First-principles data

- ZnO, Mn_Zn, charge +1, spin 2, about Cs symmetry, nucleus: Zn with 4 O at 1.95 to 2.02 Å, 3.26 Å from the atom with the most spin, mean of 2 alike: DD-PBE0 on HSE06 geometries quadrupole coupling constant of ⁶⁷Zn 10.5 MHz, Voronoi spin population of the atom 0.005 electrons
- InGaZnO4 (P2/m), (Al_Zn + V_In) complex, Ga and Zn ordered in rows, charge -1, spin 1/2, on the In site with 6 O at a mean 2.19 Å, about Cs symmetry, nucleus: Zn with 5 O at 1.96 to 2.22 Å, 2.02 Å from the atom with the most spin: DD-PBE0 on HSE06 geometries quadrupole coupling constant of ⁶⁷Zn -8.24 MHz, Voronoi spin population of the atom 0.006 electrons
- alpha-quartz SiO2, Zn_Si, charge -1, spin 1/2, about C2 symmetry, nucleus: Zn with 4 O at 1.84 to 1.86 Å, part of the defect, 1.84 Å from the atom with the most spin: r2SCAN on HSE06 geometries quadrupole coupling constant of ⁶⁷Zn -23.6 MHz, Voronoi spin population of the atom 0.165 electrons
- β-Ga2O3 (C2/m), Zn on Ga's site, charge +1, spin 1, on the Ga site with 4 O at a mean 1.84 Å, about Cs symmetry, nucleus: Zn with 4 O at 1.85 to 2.01 Å, part of the defect, 2.01 Å from the atom with the most spin: PBEsol on HSE06 geometries quadrupole coupling constant of ⁶⁷Zn -25.8 MHz, Voronoi spin population of the atom 0.028 electrons
- Si, (C_Si + Zn_Si) complex, charge 0, spin 1, about C3v symmetry, nucleus: Zn with 1 C at 2.08 Å and 3 Si at 2.55 to 2.56 Å, part of the defect, 2.55 Å from the atom with the most spin: PBEsol on HSE06 geometries quadrupole coupling constant of ⁶⁷Zn -28.4 MHz, Voronoi spin population of the atom 0.171 electrons